Relaxed structures from a DFT study of these cases:
- bis(acetylacetonato)dicarbonylruthenium adsorbed on hydroxylated monoclinic ZrO2(-111), with 4.5 bridging OH per nm²
- the reaction Ru(acac)2(CO)2 → Ru(acac)(CO)2* + acac* (Ru(acac)2(CO)2 = bis(acetylacetonato)dicarbonylruthenium) on hydroxylated monoclinic ZrO2(-111), with 4.5 bridging OH per nm²
- the reaction Ru(acac)2(CO)2 → RuC12H14O6* (in which its C bonds to the surface's O; Ru(acac)2(CO)2 = bis(acetylacetonato)dicarbonylruthenium) on hydroxylated monoclinic ZrO2(-111), with 4.5 bridging OH per nm²
- the reaction Ru(acac)2(CO)2 → Ru(acac)2(CO)* + CO (Ru(acac)2(CO)2 = bis(acetylacetonato)dicarbonylruthenium) on hydroxylated monoclinic ZrO2(-111), with 4.5 bridging OH per nm²

They can include metastable forms and reference structures, such as a clean host or a free molecule. Learned potentials proposed many of the starting structures, and made any amorphous part.

A slab (H12O78Zr36), relaxed in r2SCAN+rVV10 with the first 45 atoms held:
126
Lattice="11.9703 0 0 -4.9808 11.1149 0 0 0 32.5" pbc="T T F"
H 0.136 2.003 6.001
H 6.455 5.707 6.001
H 0.808 9.414 6
H 7.439 2.71 6.131
H 1.79 6.416 6.131
H -3.862 10.115 6.135
O -0.314 2.757 6.399
O 6.005 6.461 6.4
O 0.357 10.167 6.4
O 7.946 3.331 6.665
O 2.297 7.037 6.664
O -3.355 10.739 6.665
O 10.665 0.424 7.316
O 5.014 4.129 7.315
O -0.636 7.834 7.316
O 4.15 0.677 7.63
O 8.146 0.699 7.563
Zr 9.684 2.355 7.648
O -1.501 4.382 7.631
O 2.496 4.404 7.561
Zr 4.033 6.059 7.648
O -3.154 8.109 7.562
O 4.819 8.087 7.63
Zr -1.617 9.764 7.648
Zr 3.741 2.632 8.046
Zr -1.91 6.337 8.046
Zr 4.411 10.042 8.046
Zr 6.226 0.108 8.101
Zr 0.575 3.813 8.1
Zr 6.894 7.518 8.101
O 1.75 2.014 8.175
O 8.07 5.719 8.178
O 2.42 9.424 8.178
Zr 0.501 0.4 8.405
Zr 6.821 4.106 8.405
Zr 1.17 7.811 8.405
O 5.89 2.14 8.743
O 0.24 5.845 8.743
O 6.559 9.55 8.743
O -0.659 2.231 9.026
O 5.661 5.936 9.027
O 0.01 9.641 9.027
O 8.57 3.07 9.241
O 2.919 6.775 9.241
O -2.731 10.48 9.24
O 3.798 3.007 9.991
O -1.864 6.695 9.991
O 4.476 10.413 9.981
O 6.678 0.198 10.309
O 1.028 3.903 10.329
O 7.355 7.596 10.323
O 0.238 0.315 10.549
O 6.571 4.022 10.544
O 0.902 7.717 10.539
Zr 5.544 2.033 10.833
Zr -0.088 5.742 10.847
Zr 6.237 9.436 10.853
O 4.246 0.467 11.028
O 4.92 7.874 11.025
O -1.399 4.166 11.063
Zr -0.275 2.335 11.201
Zr 6.04 6.04 11.176
Zr 0.379 9.742 11.166
Zr 8.634 3.567 11.273
Zr 2.969 7.257 11.257
Zr -2.689 10.963 11.261
O 9.726 1.73 11.433
O 4.09 5.432 11.405
O -1.568 9.133 11.403
Zr 8.429 0.138 11.54
Zr 2.776 3.868 11.593
Zr -2.88 7.566 11.595
O 1.802 1.874 11.864
O 8.096 5.564 11.916
O 2.438 9.271 11.859
O 7.292 1.999 12.101
O 1.656 5.703 12.114
O -4.006 9.407 12.11
O -1.106 6.612 12.435
O 5.209 10.313 12.436
O 4.595 2.93 12.453
O -0.235 2.719 13.228
O 6.081 6.5 13.205
O 0.426 10.213 13.188
O 3.345 7.366 13.395
O -2.337 11.055 13.398
O 8.936 3.64 13.493
O 8.077 0.018 13.612
O 2.45 3.744 13.675
O -3.228 7.472 13.682
Zr 1.529 1.761 14.019
Zr 2.177 9.176 14.013
Zr 7.83 5.488 14.073
Zr 7.715 2.017 14.189
O 0.222 0.169 14.294
Zr 2.129 5.786 14.329
O 0.94 7.582 14.266
Zr -3.58 9.49 14.343
Zr 4.603 3.247 14.405
Zr -1.064 6.984 14.379
Zr 5.216 10.71 14.385
O 6.636 3.838 14.56
O 5.826 1.432 14.805
O 0.198 5.216 14.832
O 4.18 5.204 14.814
Zr 4.966 7.278 14.787
O -1.481 8.929 14.799
O 6.442 8.903 14.784
Zr -0.699 10.932 14.784
Zr -1.27 3.632 14.902
O 9.578 1.526 14.999
O 3.342 1.755 15.115
O -2.338 5.505 15.075
O 3.959 9.215 15.12
O 0.513 2.542 15.716
O 6.678 6.344 15.771
O 1.05 9.961 15.756
O 3.028 6.864 16.026
O -2.677 10.556 16.025
H 1.568 10.58 16.28
H 1.849 0.192 16.423
H 6.497 5.628 16.389
H 2.576 7.615 16.428
H 0.893 2.952 16.496
O 10.109 3.52 16.802
H 10.181 2.658 17.219

A slab (C12H26O84RuZr36), relaxed in r2SCAN+rVV10 with the first 45 atoms held:
159
Lattice="11.9703 0 0 -4.9808 11.1149 0 0 0 32.5" pbc="T T F"
H 0.136 2.003 6.001
H 6.455 5.707 6.001
H 0.808 9.414 6
H 7.439 2.711 6.131
H 1.79 6.416 6.131
H -3.862 10.115 6.135
O -0.314 2.757 6.399
O 6.005 6.461 6.4
O 0.357 10.167 6.4
O 7.946 3.331 6.665
O 2.297 7.037 6.664
O -3.355 10.739 6.665
O 10.665 0.424 7.316
O 5.014 4.129 7.315
O -0.636 7.834 7.316
O 4.149 0.677 7.63
O 8.146 0.699 7.563
Zr 9.684 2.355 7.648
O -1.501 4.382 7.631
O 2.496 4.404 7.561
Zr 4.033 6.059 7.648
O -3.155 8.109 7.562
O 4.819 8.087 7.63
Zr -1.617 9.764 7.648
Zr 3.741 2.632 8.046
Zr -1.91 6.337 8.046
Zr 4.411 10.042 8.046
Zr 6.226 0.108 8.101
Zr 0.575 3.813 8.1
Zr 6.894 7.518 8.101
O 1.751 2.014 8.175
O 8.07 5.719 8.178
O 2.42 9.424 8.178
Zr 0.501 0.4 8.405
Zr 6.821 4.106 8.405
Zr 1.17 7.811 8.405
O 5.89 2.14 8.743
O 0.24 5.845 8.743
O 6.559 9.55 8.743
O -0.659 2.231 9.026
O 5.661 5.936 9.027
O 0.01 9.641 9.027
O 8.57 3.07 9.241
O 2.919 6.775 9.241
O -2.731 10.48 9.241
O 3.808 3.016 9.991
O -1.854 6.718 9.987
O 4.478 10.436 9.984
O 6.687 0.21 10.319
O 1.034 3.903 10.314
O 7.351 7.598 10.318
O 0.241 0.317 10.549
O 6.572 4.019 10.549
O 0.901 7.723 10.543
Zr 5.556 2.035 10.847
Zr -0.09 5.74 10.845
Zr 6.215 9.452 10.875
O 4.244 0.468 11.009
O -1.412 4.173 11.003
O 4.909 7.876 11
Zr -0.273 2.341 11.162
Zr 6.038 6.048 11.162
Zr 2.964 7.268 11.246
Zr 0.385 9.764 11.177
Zr 8.629 3.567 11.271
Zr -2.678 10.951 11.258
O 9.744 1.746 11.439
O 4.091 5.436 11.407
O -1.551 9.123 11.423
Zr 8.457 0.145 11.573
Zr 2.786 3.871 11.58
Zr -2.88 7.561 11.578
O 1.818 1.869 11.842
O 2.434 9.296 11.846
O 8.094 5.582 11.895
O 7.298 1.989 12.133
O 1.653 5.697 12.095
O -4.003 9.39 12.095
O -1.129 6.562 12.449
O 4.586 2.918 12.469
O 5.196 10.291 12.473
O -0.165 2.896 13.156
O 6.092 6.542 13.186
O 0.425 10.294 13.216
O 3.34 7.371 13.364
O -2.304 11.009 13.395
O 8.945 3.694 13.464
O 8.088 0.037 13.661
O 2.46 3.769 13.681
O -3.187 7.479 13.693
Zr 1.569 1.744 13.957
Zr 7.835 5.498 14.04
Zr 2.204 9.181 13.987
O 0.219 0.207 14.13
O 0.902 7.589 14.147
Zr 7.766 2.016 14.241
Zr 2.11 5.818 14.287
Zr -3.597 9.502 14.299
Zr 4.555 3.323 14.419
O 6.615 3.876 14.402
Zr -1.069 6.979 14.386
Zr 5.245 10.749 14.499
O 9.756 1.695 14.676
Zr -1.23 3.587 14.777
O 4.16 5.279 14.793
Zr 4.965 7.297 14.757
O 6.486 8.933 14.831
O 0.208 5.235 14.895
O -1.493 8.922 14.949
Zr -0.697 10.876 14.872
O 5.793 1.593 15.019
O 3.329 1.726 15.028
O -2.334 5.457 15.115
O 3.989 9.169 15.073
O 0.55 2.526 15.663
O 6.673 6.35 15.735
O 1.154 9.881 15.679
O 2.919 6.893 16.011
O -2.875 10.593 16.013
H 1.044 3.114 16.24
H 1.734 10.491 16.173
H 1.613 0.258 16.301
O 7.752 0.908 16.345
H 7.189 6.881 16.348
H 2.452 7.656 16.372
O 10.481 0.154 16.682
H 8.606 0.99 16.792
O 10.235 3.209 16.869
Ru 6.166 1.995 17.048
O 4.761 0.358 17.19
O 4.456 3.159 17.189
C 7.163 3.535 17.203
H 2.508 4.698 17.266
O 7.709 4.496 17.509
C 10.996 0.369 17.809
C 3.418 2.849 17.862
H -1.679 9.489 17.916
H 7.488 9.964 17.862
C 10.631 2.892 18.032
C 3.819 0.418 18.075
C 2.447 3.968 18.076
H 1.432 3.603 18.231
C 3.174 1.595 18.441
C 10.999 1.614 18.484
H -0.715 4.863 18.549
H 5.93 9.481 18.519
C 6.653 10.3 18.486
C -1.522 10.228 18.701
C 6.501 1.852 18.859
C -1.262 4.038 19.01
H 2.745 4.506 18.983
H 2.33 1.515 19.113
H 9.695 4.405 19.192
H -0.668 9.902 19.303
H -2.404 10.299 19.333
H -0.614 1.578 19.506
H 7.011 10.518 19.491
O 6.748 1.701 19.972
H -0.804 3.766 19.96

A slab (C12H26O84RuZr36), relaxed in r2SCAN+rVV10 with the first 45 atoms held:
159
Lattice="11.9703 0 0 -4.9808 11.1149 0 0 0 32.5" pbc="T T F"
H 0.136 2.003 6.001
H 6.455 5.707 6.001
H 0.808 9.414 6
H 7.439 2.71 6.131
H 1.79 6.416 6.131
H -3.862 10.115 6.135
O -0.314 2.757 6.399
O 6.005 6.461 6.4
O 0.357 10.167 6.4
O 7.946 3.331 6.665
O 2.297 7.037 6.664
O -3.355 10.739 6.665
O 10.665 0.424 7.316
O 5.014 4.129 7.315
O -0.636 7.834 7.316
O 4.15 0.677 7.63
O 8.146 0.699 7.563
Zr 9.684 2.355 7.648
O -1.501 4.382 7.631
O 2.496 4.404 7.561
Zr 4.033 6.059 7.648
O -3.154 8.109 7.562
O 4.819 8.087 7.63
Zr -1.617 9.764 7.648
Zr 3.741 2.632 8.046
Zr -1.91 6.337 8.046
Zr 4.411 10.042 8.046
Zr 6.226 0.108 8.101
Zr 0.575 3.813 8.1
Zr 6.894 7.518 8.101
O 1.75 2.014 8.175
O 8.07 5.719 8.178
O 2.42 9.424 8.178
Zr 0.501 0.4 8.405
Zr 6.821 4.106 8.405
Zr 1.17 7.811 8.405
O 5.89 2.14 8.743
O 0.24 5.845 8.743
O 6.559 9.55 8.743
O -0.659 2.231 9.026
O 5.661 5.936 9.027
O 0.01 9.641 9.027
O 8.57 3.07 9.241
O 2.919 6.775 9.241
O -2.731 10.48 9.241
O 3.806 3.02 9.992
O -1.849 6.719 9.985
O 4.477 10.444 9.98
O 6.685 0.213 10.317
O 1.037 3.907 10.316
O 7.35 7.591 10.311
O 0.239 0.317 10.548
O 6.572 4.019 10.549
O 0.904 7.724 10.544
Zr -0.085 5.739 10.846
Zr 5.551 2.04 10.851
Zr 6.217 9.448 10.866
O 4.244 0.47 11.011
O -1.414 4.174 10.993
O 4.91 7.877 10.995
Zr -0.27 2.342 11.16
Zr 6.038 6.046 11.163
Zr 2.965 7.272 11.247
Zr 0.384 9.765 11.176
Zr 8.631 3.565 11.273
Zr -2.681 10.955 11.26
O 4.09 5.441 11.41
O -1.548 9.123 11.424
O 9.747 1.744 11.455
Zr 8.447 0.148 11.566
Zr 2.786 3.871 11.589
Zr -2.877 7.558 11.571
O 1.815 1.873 11.842
O 8.099 5.576 11.898
O 2.432 9.303 11.85
O 7.295 1.992 12.139
O 1.659 5.702 12.105
O -4 9.38 12.072
O -1.124 6.565 12.446
O 4.584 2.927 12.472
O 5.18 10.279 12.46
O -0.168 2.927 13.144
O 6.097 6.544 13.182
O 0.439 10.3 13.217
O 3.345 7.396 13.368
O -2.304 11 13.386
O 8.956 3.681 13.472
O 8.107 0.054 13.665
O 2.452 3.766 13.697
O -3.185 7.478 13.684
O 0.215 0.193 14.023
Zr 1.566 1.738 13.966
Zr 7.836 5.499 14.041
Zr 2.205 9.195 13.999
O 0.912 7.597 14.167
Zr 7.763 2.02 14.255
Zr 2.117 5.824 14.297
Zr -3.602 9.494 14.278
Zr 4.548 3.329 14.429
O 6.615 3.879 14.405
Zr -1.067 6.984 14.383
Zr 5.259 10.759 14.46
O 9.726 1.703 14.808
Zr -1.211 3.61 14.765
O 4.164 5.295 14.767
Zr 4.968 7.314 14.751
O 6.471 8.939 14.791
O 0.206 5.233 14.86
O -1.489 8.927 14.933
Zr -0.699 10.874 14.863
O 5.797 1.589 15.009
O 3.338 1.707 14.998
O -2.338 5.469 15.119
O 3.997 9.209 15.103
O 0.466 2.435 15.64
O 6.675 6.364 15.729
O 1.149 9.894 15.688
O 2.956 6.921 16.007
O -2.927 10.566 15.987
H -0.022 1.723 16.107
H 1.717 10.505 16.196
H 1.493 0.136 16.367
O 7.689 0.885 16.435
H 7.193 6.868 16.362
H 2.485 7.679 16.374
O 11.007 0.27 16.592
O 10.406 3.343 16.946
H 8.461 1.055 16.993
Ru 6.088 2.008 17.041
H 1.515 3.741 16.99
O 4.391 3.197 17.066
O 4.684 0.38 17.178
C 7.117 3.526 17.175
O 7.708 4.47 17.455
H 2.725 4.96 17.495
C 10.451 0.314 17.735
C 3.316 2.918 17.701
C 2.287 3.991 17.732
H 4.364 9.628 17.663
H -1.712 9.534 17.931
C 3.703 0.491 18.023
C 10.273 2.859 18.097
C 3.068 1.685 18.333
C 5.088 10.103 18.334
H 5.966 9.453 18.355
C 10.169 1.487 18.458
H 1.788 4.014 18.703
C -1.69 10.328 18.675
H -1.921 4.853 18.838
C 6.351 1.92 18.869
H 2.206 1.633 18.984
C 10.18 3.85 19.234
H -2.658 10.409 19.166
H 4.66 10.186 19.331
H -0.93 10.075 19.422
H 9.852 1.325 19.482
H -0.87 3.809 19.823
H 9.358 3.603 19.907
O 6.554 1.816 19.996

A slab (H12O78Zr36), relaxed in r2SCAN+rVV10 with the first 45 atoms held:
126
Lattice="11.9703 0 0 -4.9808 11.1149 0 0 0 32.5" pbc="T T F"
H 0.136 2.003 6.001
H 6.455 5.707 6.001
H 0.808 9.414 6
H 7.439 2.711 6.131
H 1.79 6.416 6.131
H -3.862 10.115 6.135
O -0.314 2.757 6.399
O 6.005 6.461 6.4
O 0.357 10.167 6.4
O 7.946 3.331 6.665
O 2.297 7.037 6.664
O -3.355 10.739 6.665
O 10.665 0.424 7.316
O 5.014 4.129 7.315
O -0.636 7.834 7.316
O 4.149 0.677 7.63
O 8.146 0.699 7.563
Zr 9.684 2.355 7.648
O -1.501 4.382 7.631
O 2.496 4.404 7.561
Zr 4.033 6.059 7.648
O -3.155 8.109 7.562
O 4.819 8.087 7.63
Zr -1.617 9.764 7.648
Zr 3.741 2.632 8.046
Zr -1.91 6.337 8.046
Zr 4.411 10.042 8.046
Zr 6.226 0.108 8.101
Zr 0.575 3.813 8.1
Zr 6.894 7.518 8.101
O 1.751 2.014 8.175
O 8.07 5.719 8.178
O 2.42 9.424 8.178
Zr 0.501 0.4 8.405
Zr 6.821 4.106 8.405
Zr 1.17 7.811 8.405
O 5.89 2.14 8.743
O 0.24 5.845 8.743
O 6.559 9.55 8.743
O -0.659 2.231 9.026
O 5.661 5.936 9.027
O 0.01 9.641 9.027
O 8.57 3.07 9.241
O 2.919 6.775 9.241
O -2.731 10.48 9.241
O 3.796 2.995 10
O -1.855 6.718 9.982
O 4.446 10.401 9.993
O 6.682 0.189 10.323
O 1.029 3.871 10.317
O 7.337 7.594 10.295
O 0.246 0.323 10.54
O 6.567 4.012 10.544
O 0.921 7.727 10.534
Zr 6.219 9.44 10.849
Zr 5.553 2.03 10.864
Zr -0.093 5.733 10.855
O 4.251 0.471 11.071
O -1.394 4.178 11.072
Zr 6.059 6.024 11.127
O 4.92 7.871 11.102
Zr 0.406 9.732 11.13
Zr -0.276 2.324 11.179
Zr 8.623 3.554 11.26
Zr 2.964 7.225 11.279
Zr -2.692 10.962 11.282
O 9.719 1.736 11.376
O 4.093 5.419 11.408
O -1.55 9.164 11.41
Zr 8.428 0.16 11.605
Zr 2.771 3.852 11.596
Zr -2.87 7.593 11.562
O 1.789 1.854 11.934
O 8.125 5.59 11.874
O 2.463 9.244 11.917
O 7.3 1.99 12.133
O 1.642 5.677 12.069
O -4.003 9.402 12.052
O -1.058 6.732 12.421
O 5.234 10.408 12.427
O 4.569 2.927 12.48
O 6.094 6.403 13.145
O -0.264 2.678 13.205
O 0.476 10.207 13.154
O 8.959 3.667 13.403
O 3.236 7.285 13.495
O -2.389 11.019 13.494
O 8.077 0.002 13.719
O 2.468 3.742 13.701
O -3.158 7.474 13.659
Zr 7.854 5.477 14.042
Zr 1.467 1.755 14.102
Zr 2.209 9.144 14.071
Zr 7.769 2.09 14.344
Zr 4.566 3.3 14.433
O 6.57 3.907 14.379
O -0.015 5.162 14.429
Zr 1.997 5.684 14.417
Zr -1.094 6.999 14.386
O 6.366 8.834 14.38
Zr -3.605 9.417 14.409
Zr 5.227 10.641 14.394
O 0.274 0.133 14.585
Zr 5.075 7.235 14.643
O 0.929 7.572 14.581
Zr -0.57 10.993 14.645
O 5.816 1.512 14.756
O 9.808 1.505 14.764
Zr -1.368 3.553 14.785
O 4.129 5.322 15.016
O -1.505 9.094 15.027
O 3.319 1.721 15.138
O -2.355 5.523 15.155
O 3.978 9.076 15.168
O 0.411 2.768 15.741
O 6.779 6.441 15.701
O 1.058 10.056 15.741
O 8.691 3.153 16.031
H 0.926 3.504 16.146
H 7.302 7.187 16.091
O -3.866 8.771 16.337
H 0.765 9.304 16.269
O 1.772 5.143 16.374
H 8.258 3.902 16.456
H 2.588 5.089 16.879
H -3.067 8.735 16.869

A slab (C11H26O83RuZr36), relaxed in r2SCAN+rVV10 with the first 45 atoms held:
157
Lattice="11.9703 0 0 -4.9808 11.1149 0 0 0 32.5" pbc="T T F"
H 0.136 2.003 6.001
H 6.455 5.707 6.001
H 0.808 9.414 6
H 7.439 2.711 6.131
H 1.79 6.416 6.131
H -3.862 10.115 6.135
O -0.314 2.757 6.399
O 6.005 6.461 6.4
O 0.357 10.167 6.4
O 7.946 3.331 6.665
O 2.297 7.037 6.664
O -3.355 10.739 6.665
O 10.665 0.424 7.316
O 5.014 4.129 7.315
O -0.636 7.834 7.316
O 4.149 0.677 7.63
O 8.146 0.699 7.563
Zr 9.684 2.355 7.648
O -1.501 4.382 7.631
O 2.496 4.404 7.561
Zr 4.033 6.059 7.648
O -3.155 8.109 7.562
O 4.819 8.087 7.63
Zr -1.617 9.764 7.648
Zr 3.741 2.632 8.046
Zr -1.91 6.337 8.046
Zr 4.411 10.042 8.046
Zr 6.226 0.108 8.101
Zr 0.575 3.813 8.1
Zr 6.894 7.518 8.101
O 1.751 2.014 8.175
O 8.07 5.719 8.178
O 2.42 9.424 8.178
Zr 0.501 0.4 8.405
Zr 6.821 4.106 8.405
Zr 1.17 7.811 8.405
O 5.89 2.14 8.743
O 0.24 5.845 8.743
O 6.559 9.55 8.743
O -0.659 2.231 9.026
O 5.661 5.936 9.027
O 0.01 9.641 9.027
O 8.57 3.07 9.241
O 2.919 6.775 9.241
O -2.731 10.48 9.241
O 3.797 2.982 9.998
O -1.861 6.719 9.978
O 4.457 10.411 9.998
O 6.683 0.199 10.334
O 1.032 3.868 10.31
O 7.336 7.602 10.301
O 0.25 0.321 10.545
O 6.567 4.006 10.541
O 0.912 7.727 10.538
Zr 5.562 2.027 10.863
Zr -0.096 5.738 10.851
Zr 6.21 9.448 10.868
O 4.25 0.471 11.085
O -1.396 4.177 11.06
Zr 6.058 6.024 11.122
O 4.921 7.867 11.087
Zr -0.267 2.324 11.171
Zr 0.394 9.75 11.154
Zr 8.627 3.554 11.252
Zr 2.966 7.215 11.26
Zr -2.689 10.955 11.29
O 9.732 1.737 11.382
O 4.094 5.411 11.383
O -1.563 9.162 11.404
Zr 8.456 0.158 11.62
Zr 2.774 3.85 11.586
Zr -2.879 7.591 11.558
O 1.803 1.846 11.932
O 8.117 5.585 11.861
O 2.466 9.255 11.865
O 7.313 1.986 12.147
O 1.639 5.671 12.059
O -4.009 9.411 12.08
O -1.089 6.714 12.41
O 4.581 2.942 12.469
O 5.231 10.376 12.472
O 6.087 6.395 13.147
O -0.233 2.71 13.185
O 0.441 10.16 13.2
O 8.954 3.681 13.396
O 3.264 7.261 13.439
O -2.378 11.034 13.553
O 2.476 3.755 13.687
O -3.207 7.458 13.652
O 3.126 11.094 13.742
Zr 7.859 5.477 14.032
Zr 2.168 9.105 13.955
Zr 1.482 1.756 14.087
Zr 7.776 2.088 14.331
Zr 4.573 3.303 14.42
O 6.583 3.906 14.401
O -0.003 5.165 14.428
Zr 1.989 5.689 14.394
Zr -1.11 7.012 14.372
Zr -3.606 9.414 14.403
O 0.923 7.567 14.489
O 6.317 8.848 14.483
Zr 5.214 10.657 14.487
O 0.261 0.144 14.593
O 5.805 1.528 14.744
O 9.843 1.546 14.682
Zr -1.358 3.576 14.743
Zr 5.068 7.182 14.662
Zr -0.569 11.017 14.81
O -1.507 9.015 14.918
O 4.122 5.318 15.044
O 3.317 1.769 15.134
O -2.357 5.517 15.153
O 3.863 8.92 15.236
O 0.428 2.795 15.73
O 6.79 6.424 15.714
O 1.401 10.168 15.667
O 8.717 3.114 16.041
H 0.947 3.546 16.111
H 7.302 7.174 16.099
H 0.899 9.532 16.248
O 1.773 5.136 16.369
O -3.806 8.821 16.366
H 8.275 3.865 16.454
H 2.626 5.086 16.813
H -2.958 8.667 16.797
O 4.536 10.732 16.846
O -0.814 10.682 16.937
H -0.496 1.466 16.994
Ru 2.996 9.422 17.109
O 1.121 8.411 17.315
H 6.944 11.011 17.615
C 11.302 0.772 17.821
C 9.893 0.326 17.87
H 2.16 0.477 18.003
C -1.283 10.116 17.969
C 4.012 8.384 18.158
C 0.366 8.213 18.325
C -0.825 8.919 18.558
O 2.15 10.422 18.642
H 1.036 6.25 18.717
C -2.398 10.845 18.671
H -0.356 1.245 18.75
O 4.631 7.677 18.838
C 9.085 0.644 18.954
H -3.176 10.16 19.011
C 7.76 0.252 19.214
C 0.813 7.157 19.286
H -1.39 8.599 19.425
H 2.988 0.239 19.551
H 9.516 1.341 19.659
H 6.306 1.69 19.756
H 1.747 7.48 19.756
H 0.078 6.95 20.061
C 6.969 0.98 20.259
H 6.344 0.278 20.809
H 7.608 1.537 20.942

A slab (C11H26O83RuZr36), relaxed in r2SCAN+rVV10 with the first 45 atoms held:
157
Lattice="11.9703 0 0 -4.9808 11.1149 0 0 0 32.5" pbc="T T F"
H 0.136 2.003 6.001
H 6.455 5.707 6.001
H 0.808 9.414 6
H 7.439 2.71 6.131
H 1.79 6.416 6.131
H -3.862 10.115 6.135
O -0.314 2.757 6.399
O 6.005 6.461 6.4
O 0.357 10.167 6.4
O 7.946 3.331 6.665
O 2.297 7.037 6.664
O -3.355 10.739 6.665
O 10.665 0.424 7.316
O 5.014 4.129 7.315
O -0.636 7.834 7.316
O 4.15 0.677 7.63
O 8.146 0.699 7.563
Zr 9.684 2.355 7.648
O -1.501 4.382 7.631
O 2.496 4.404 7.561
Zr 4.033 6.059 7.648
O -3.154 8.109 7.562
O 4.819 8.087 7.63
Zr -1.617 9.764 7.648
Zr 3.741 2.632 8.046
Zr -1.91 6.337 8.046
Zr 4.411 10.042 8.046
Zr 6.226 0.108 8.101
Zr 0.575 3.813 8.1
Zr 6.894 7.518 8.101
O 1.75 2.014 8.175
O 8.07 5.719 8.178
O 2.42 9.424 8.178
Zr 0.501 0.4 8.405
Zr 6.821 4.106 8.405
Zr 1.17 7.811 8.405
O 5.89 2.14 8.743
O 0.24 5.845 8.743
O 6.559 9.55 8.743
O -0.659 2.231 9.026
O 5.661 5.936 9.027
O 0.01 9.641 9.027
O 8.57 3.07 9.241
O 2.919 6.775 9.241
O -2.731 10.48 9.241
O 3.797 2.982 9.998
O -1.861 6.719 9.977
O 4.457 10.411 9.998
O 6.683 0.199 10.334
O 1.031 3.868 10.31
O 7.336 7.602 10.301
O 0.249 0.321 10.545
O 6.566 4.006 10.541
O 0.912 7.727 10.538
Zr 5.562 2.027 10.863
Zr -0.097 5.738 10.851
Zr 6.21 9.449 10.868
O 4.25 0.471 11.085
O -1.396 4.177 11.059
Zr 6.057 6.023 11.122
O 4.92 7.867 11.087
Zr -0.267 2.324 11.17
Zr 0.394 9.749 11.153
Zr 8.627 3.554 11.253
Zr 2.966 7.215 11.259
Zr -2.689 10.955 11.29
O 9.731 1.737 11.382
O 4.094 5.411 11.383
O -1.564 9.162 11.404
Zr 8.456 0.158 11.62
Zr 2.774 3.85 11.586
Zr -2.88 7.591 11.558
O 1.803 1.846 11.932
O 8.116 5.585 11.861
O 2.466 9.254 11.864
O 7.313 1.986 12.147
O 1.639 5.672 12.059
O -4.01 9.411 12.081
O -1.089 6.714 12.41
O 4.582 2.943 12.469
O 5.23 10.376 12.473
O 6.086 6.395 13.148
O -0.233 2.711 13.184
O 0.44 10.159 13.199
O 8.953 3.682 13.396
O 3.265 7.262 13.439
O -2.379 11.034 13.553
O 2.476 3.755 13.686
O -3.208 7.458 13.651
O 3.124 11.093 13.743
Zr 7.858 5.477 14.032
Zr 2.169 9.104 13.954
Zr 1.481 1.756 14.088
Zr 7.775 2.088 14.331
Zr 4.572 3.303 14.419
O 6.582 3.905 14.402
O -0.004 5.164 14.426
Zr 1.989 5.689 14.394
Zr -1.111 7.012 14.372
Zr -3.607 9.413 14.402
O 0.923 7.566 14.49
O 6.315 8.848 14.482
Zr 5.212 10.657 14.489
O 0.26 0.144 14.594
O 5.804 1.527 14.744
O 9.843 1.547 14.679
Zr -1.358 3.577 14.742
Zr 5.068 7.182 14.663
Zr -0.57 11.018 14.808
O -1.508 9.015 14.918
O 4.121 5.318 15.044
O 3.316 1.769 15.133
O -2.357 5.517 15.153
O 3.86 8.919 15.241
O 0.427 2.796 15.729
O 6.79 6.424 15.714
O 1.398 10.164 15.666
O 8.718 3.113 16.041
H 0.946 3.548 16.109
H 7.302 7.175 16.099
H 0.892 9.528 16.244
O 1.77 5.132 16.368
O -3.808 8.815 16.364
H 8.276 3.863 16.454
H 2.621 5.08 16.814
H -2.961 8.662 16.797
O 4.52 10.743 16.845
O -0.815 10.685 16.934
H -0.51 1.473 16.994
Ru 2.985 9.429 17.111
O 1.113 8.412 17.321
H 6.922 11.023 17.633
C 11.281 0.787 17.826
C 9.871 0.341 17.868
H 2.122 0.45 17.96
C -1.292 10.122 17.964
C 4.003 8.404 18.172
C 0.358 8.223 18.332
C -0.835 8.928 18.561
O 2.128 10.434 18.634
H 1.023 6.261 18.745
C -2.415 10.851 18.651
H -0.384 1.267 18.753
C 9.057 0.664 18.947
O 4.622 7.706 18.863
H -3.175 10.164 19.024
C 7.732 0.27 19.202
C 0.806 7.175 19.304
H -1.402 8.611 19.427
H 2.97 0.288 19.505
H 9.483 1.364 19.651
H 6.37 1.801 19.738
H 1.742 7.5 19.766
H 0.073 6.979 20.083
C 6.935 1.008 20.236
H 6.221 0.333 20.707
H 7.573 1.471 20.986
